DFT results

We ran HSE06 ΔSCF on r2SCAN geometries on a Zn atom (neighbours O at 1.91, 1.93 and 2.09 Å; H at 1.72 Å; nearest metal In at 3.16 Å; 1.72 Å from the defect) at an O vacancy holding one H (charge +1; as H on metal; the missing O was bonded to 2 In and 1 Zn; nearest metals Zn at 1.9 Å, In at 2.1 Å, In at 2.3 Å, Ga at 3.2 Å and Ga at 3.3 Å) in amorphous InGaZnO4 (cooled at 270 K/ps) (remark: not checked against measurements; a learned potential made the glass; without the cell's charged background, about 0.2 eV higher per unit of positive charge) and found that its ΔE_B(Zn 2p) with respect to the pristine-film Zn average is -0.11 eV.